Computed values

At the RPBE on r²SCAN geometries level, slip by 1/2[1-11] on (110) in Nb (Im-3m) (remark: not checked against measurements) shows an unstable stacking fault energy γ_usf with relaxation only normal to the slip plane of 633 mJ/m².

According to ωB97M-V//ωB97X-D3(BJ), the reactant complex of the gas-phase oxidative addition W(CO)5 + SiH2Cl2 → WH(SiHCl2)(CO)5 (singlet) (remark: not checked against measurements) has an enthalpy change from the free reactants at 298 K of -68.9 kJ/mol.

At the transition-state theory on ωB97M(2)//PBE0-D3(BJ) level, the gas-phase reaction TiEtCl3 → TiHCl3 + C2H4 (remark: not checked against measurements; the saddle lies below the separated products) shows a log10 of the first-order rate coefficient at the high-pressure limit, in s⁻¹, at 200 °C of -3.0, a log10 of the first-order rate coefficient at the high-pressure limit, in s⁻¹, at 300 °C of -0.2 and a log10 of the first-order rate coefficient at the high-pressure limit, in s⁻¹, at 400 °C of 1.8.

According to HSE06 on r²SCAN geometries, an O atom (bonded to 2 In and 2 Zn at 1.90 to 2.25 Å) in a-InGaZnO (In:Ga:Zn = 2:1:3) (defect-free, quenched sample 1) (remark: such values missed their lab check; a learned potential made the glass) has a ¹⁷O quadrupolar coupling constant C_Q of 1.40 MHz.

At the ωB97X-D3(BJ) level, gaseous NbCl4 (name: niobium tetrachloride) shows a center–ligand internuclear distance R(Nb–Cl) of 2.262 Å, a minimum bond angle θ(Cl–Nb–Cl) of 106 deg and a largest chlorine–niobium–chlorine bond angle of 117 deg.

At the rev-vdW-DF2//r²SCAN+rVV10 level, the reaction Ga* + B(CH3)3(g) → [1 B in Ga's place]* + Ga(CH3)3(g) at a top Ga atom (originally bonded to 3 O) on clean (010) facet of β-Ga2O3 (1.37 nm² cell) (remark: not checked against measurements; the surface is metastable, as it has a lower form) shows an energy of reaction for the conversion of -1.07 eV.

According to PBEsol, the band of the bend of OH bonded to two Hf (the 2nd highest in wavenumber of 3 such; one mode per cell) at the reacting site before the step O-H* + SiMe3(NMe2) → O-SiMe3* + HNMe2 on hydroxylated (001) surface of monoclinic HfO2 with 7.6 bridging OH groups per nm² (1.1 nm² cell) (remark: not checked against measurements) has an infrared band strength per cell for out-of-plane polarisation of 0.1 km/mol.

According to DD-PBE0 on r²SCAN geometries, interstitial Mo in amorphous Si4O5N2 (mean over cells' lowest sites) (remark: not checked against measurements; a learned potential made the glass) has an ε(3+/2+) − Ev of 1.34 eV and an ε(2+/0) − Ev of 3.36 eV.

According to r²SCAN+rVV10, Co_2 supported on the 0.25 ML (2×2) phase of hcp-bound O on Ru(0001) (remark: the slab's magnetism may be an artefact; this method missed its lab check; reactions weren't searched for, so a lower one may exist) has an energy of the configuration with broken surface bonds relative to the lowest-energy intact one of -0.52 eV.

At the HSE06 on r²SCAN geometries level, an O atom (of a hydroxyl; neighbours Zn at 2.02 Å (which has 3 O), Zn at 2.14 Å (5 O), In at 2.37 Å (6 O); H at 0.966 Å; 0.97 Å from the defect) at interstitial H (charge -1; as a hydroxyl; nearest metals Zn at 2.5 Å, Ga at 2.7 Å, Zn at 2.7 Å, In at 2.8 Å and Zn at 2.8 Å) in amorphous InGaZnO4 (remark: such values missed their lab check; a learned potential made the glass; metals trap two of the electrons, and in HSE06 such forms are almost never as stable as charge +1; includes a lasting rearrangement of the glass) shows a ¹⁷O quadrupolar coupling constant C_Q of -6.92 MHz and a quadrupolar asymmetry parameter ηQ of 0.26.

According to r²SCAN, an O atom (bonded to 3 In; 2.55 Å from the defect) at interstitial H (charge -1; as H on metal; nearest metals In at 1.8 Å, In at 2.2 Å, In at 2.5 Å, In at 3.0 Å and In at 3.2 Å) in amorphous indium gallium oxide with an atomic In:Ga ratio of 2:1 (remark: such values missed their lab check; a learned potential made the glass; usually not the lowest form at this charge; includes a lasting rearrangement of the glass) has a ¹⁷O quadrupolar coupling constant C_Q of -4.94 MHz and a quadrupolar asymmetry parameter ηQ of 0.61.

At the B2GP-PLYP-D3(BJ)//ωB97X-D3(BJ) level, the gas-phase dissociative ionization e⁻ + ZnMe(OAc) → Zn(OAc) + CH3⁺ + 2 e⁻ (remark: not checked against measurements) shows an Eth (thermochemical, 0 K) of 12.84 eV.

At the r²SCAN+rVV10 level, an S atom (bonded to 2 O, and to 2 Ru of the surface) of intact adsorbed SO2 on clean RuAl(110) (coverage 1.00 per nm²) shows a shortest S–O bond of 1.45 Å, a longest S-O bond distance of 1.57 Å, a distance from adsorbate S to the bonded surface Ru atom of 2.24 Å and a z coordinate relative to the highest non-hydrogen atom of the slab without adsorbate of 1.7 Å.

At the optB88-vdW//rev-vdW-DF2 level, CH3C(CH2)NC(CH3)N adsorbed on Al/Ni-terminated NiAl(110) (remark: the same calculation in rev-vdW-DF2 missed its lab check) shows an energy of formation from CH4(g), NH3(g) and H2(g) of 4.56 eV.

At the HSE06 level, P on Si's site next to a vacancy of Si in alpha-quartz SiO2 (P3221) (charge 0, spin 1/2, about C1 symmetry, nucleus: O with 1 O at 1.33 Å and 1 Si at 1.69 Å, part of the defect, 1.33 Å from the atom with the most spin) shows a p contribution to the site's PAW-sphere spin magnetisation of 0.206 electrons.

At the rev-vdW-DF2//r²SCAN+rVV10 level, RuO4 adsorbed on amorphous Si3N4 with 4.3 NH2 and 4.3 NH per nm² (coverage 0.86 per nm², intact) (remark: not checked against measurements; one small patch, and a learned potential made the glass; the surface is metastable, as it has a lower form; a bond of the surface opens) shows an electronic adsorption energy ΔE_ads, exothermic negative of -0.76 eV.

At the r²SCAN level, a Zn atom (bonded to 4 O; 2.91 Å from the defect) at an O vacancy (charge 0; the missing O was bonded to 1 In, 1 Ga and 2 Zn; nearest metals Zn at 1.8 Å, Ga at 2.1 Å, In at 2.5 Å, Zn at 2.6 Å and Zn at 2.9 Å) in a-InGaZnO (In:Ga:Zn = 1:1:2) (remark: such values missed their lab check; a learned potential made the glass) shows a ⁶⁷Zn C_Q of 24.0 MHz and a quadrupolar asymmetry parameter ηQ of 0.21.

According to unimolecular rate theory on ωB97M(2)//PBE0-D3(BJ), gaseous WOI2 (10 Pa in 100 Pa of N2) (remark: the same calculation in ωB97M-V missed its lab check on main-group rates) has a decadic logarithm of the maximum total rate coefficient for single-step unimolecular decomposition in s⁻¹ at 100 °C of -31.7, a decadic logarithm of the maximum total rate coefficient for single-step unimolecular decomposition in s⁻¹ at 200 °C of -22.4, a decadic logarithm of the maximum total rate coefficient for single-step unimolecular decomposition in s⁻¹ at 300 °C of -16.5 and a decadic logarithm of the maximum total rate coefficient for single-step unimolecular decomposition in s⁻¹ at 400 °C of -12.3.

At the r²SCAN+rVV10 level, SiMe2(NMe2)2 adsorbed on bare Ta(110) (coverage 0.81 per nm², intact) (remark: this method missed its lab check; at best metastable, as a reacted form is lower in r2SCAN+rVV10) shows an electronic adsorption energy ΔE_ads, exothermic negative of -1.77 eV.

At the PBE0-D3(BJ)//ωB97X-D3(BJ) level, the gas-phase dissociative electron attachment e⁻ + GeMe(OH)3 → GeMe(OH)2 + OH⁻ (remark: not checked against measurements) shows an Eth (thermochemical, 0 K) of 2.82 eV.

At the r²SCAN+rVV10 level, w-GaN:Y with Y at 41.7% of cation sites (stress-free, one quasi-random Ga28Y20N48 cell, single domain) (remark: this method missed its lab check) shows a d33 of 24.9 pm/V, a d31 of -10.8 pm/V, a d15 of -6.5 pm/V and a d33,f piezo coefficient of a clamped thin film (c-axis direction) of 11.20 pm/V.

At the r²SCAN+rVV10 level, single Ru atom on suspended single-layer GaS with one V_S in the top face (where it lands from below) shows a Bader charge of Ru of 0.36 e, a Hirshfeld moment on Ru of 1.84 μB, a total spin moment M_tot of 2 μB and a shortest Ru-S distance of 2.40 Å.

At the optB88-vdW//rev-vdW-DF2 level, the reaction IrCl3* + Al* → IrCl2* + AlCl* on Ir(111) (remark: this method puts whole depositions too far uphill; a bond is so stretched that an adsorbate may be little more than its pieces) shows a reaction energy for separately adsorbed reactants and products of -1.34 eV.

According to ωB97M-V//PBE0-D3(BJ), the gas-phase reaction ZrCl2(OiPr)2 → ZrCl(OiPr)2 + Cl (remark: not checked against measurements) has a bond dissociation enthalpy at 298 K of 499.1 kJ/mol, a ΔG (298 K, 1 bar) of 458 kJ/mol, a ΔG (500 K, 1 bar) of 429 kJ/mol and a ΔG (700 K, 1 bar) of 400 kJ/mol.